Simulation summary

According to transition-state theory on RPBE//r2SCAN+rVV10, the etch step (*Ge)2(*GeI)GeI + H2O(g) → (*Ge)2(*GeI)Ge(OH) + HI(g) (H2O replacing I) on Ge(100)-(2×1), with one I on each dimer atom (1.28 nm² cell) (remark: r2SCAN+rVV10 missed its lab check on barriers) has a log10 of the rate of passage through the TS in s⁻¹ per free site from the gas-phase reactant at 1 Torr and 25 °C of -20.0, a log10 of the rate of passage through the TS in s⁻¹ per free site from the gas-phase reactant at 1 Torr and 250 °C of -10.8 and a log10 of the rate of passage through the TS in s⁻¹ per free site from the gas-phase reactant at 1 Torr and 600 °C of -5.8.
At the transition-state theory on HSE06-D3(BJ)//r2SCAN+rVV10 with a CCSD(T) cluster correction level, the etch step (*O)3Si(NH2) + HCl(g) → (*O)3SiCl + NH3(g) (HCl replacing NH2) on α-cristobalite SiO₂(101) at 4.9 NH₂/nm² (cell area 1.63 nm²) (remark: r2SCAN+rVV10 missed its lab check on barriers; a higher saddle may lie on the way; a lower path may exist; the saddle covers only a later part of the step; the surface is metastable, as it has a lower form) shows a log10 of the rate of passage through the TS in s⁻¹ per free site from the gas-phase reactant at 1 Torr and 25 °C of -9.1, a log10 of the rate of passage through the TS in s⁻¹ per free site from the gas-phase reactant at 1 Torr and 250 °C of -4.0 and a log10 of the rate of passage through the TS in s⁻¹ per free site from the gas-phase reactant at 1 Torr and 600 °C of -1.3.